Simulation summary

Within DD-r2SCANH+SOC, Cs2LiInCl6 (P-3m1, No. 164) (+0.75% uniaxial strain parallel to [1-100]) is found to have a computed band gap Eg of 7.17 eV.